Within HSE06 with spin–orbit coupling, ScCuSrTe<sub>2</sub>S (Cmcm) is found to have a ratio of electrical conductivity to relaxation time at 600 K without doping of 0.00049 ×10¹⁸ per Ω m s and a ratio of electrical conductivity to relaxation time at 900 K without doping of 0.017 ×10¹⁸ per Ω m s.